First-principles data

Crystal; Symmetry; Method; Remark; Result
orthorhombic AuHfSi; Pnma; r2SCAN; -; "interband ε2 (3 eV) 16; interband ε2 (5 eV) 12"
trigonal LaCs₃Sb₂O₆; P3̄m1; r2SCAN; -; volume 24 Å³ per atom
La2WN3; Immm; r2SCAN; -; resistivity times mean free path along worst axis 39.1 ×10⁻¹⁶ Ω m²
tetragonal Rh₄HfCa₂As₃; P4̄m2; r2SCAN; metallic, and in good metals electrons carry most of the heat; "bulk over shear modulus 2.62; longitudinal sound speed 4.95 km/s; transverse sound speed 2.49 km/s; mean sound speed 2.79 km/s; Debye temperature 316 K; minimum lattice thermal conductivity 0.80 W/(m K)"
monoclinic BiY₆As₂Se₃; C2/m; r2SCAN+rVV10; -; "interband ε2 (3 eV) 7.3; interband ε2 (5 eV) 8.4"
monoclinic Rh₂Ni₆Mn; C2/m; r2SCAN; -; "mean Bader basin volume (Mn) 9.9 Å³; mean Bader basin volume (Ni) 10.9 Å³; mean Bader basin volume (Rh) 15.0 Å³"
monoclinic KDy(C₂O₄)(SO₄)·H₂O; P2₁/c; r2SCAN+rVV10; -; mean electron mass 3.80 electron masses
orthorhombic CuScGe; Pnma; r2SCAN; -; "nearest neighbours (Cu–Ge) 2.45 Å; nearest neighbours (Sc–Ge) 2.78 Å"
hexagonal PbPdCa; P6̄2m; HSE06; -; calculated band gap 0.0 eV
AlSn4Sb5; R3m; r2SCAN+rVV10; -; "field gradient Vzz (Al) -0.85 ×10²¹ V/m²; field gradient's asymmetry (Al) 0.00; quadrupole coupling size (Al) 3.00 MHz; highest NQR line (Al) 0.901 MHz"
Pd7Ga2Sn; I4/mmm; r2SCAN; -; "mean Bader charge (Pd) -0.30 e; mean Bader charge (Ga) 0.63 e; mean Bader charge (Sn) 0.87 e"
C4H5O3F3; C2; r2SCAN+rVV10; -; energy of formation -1.0 eV per atom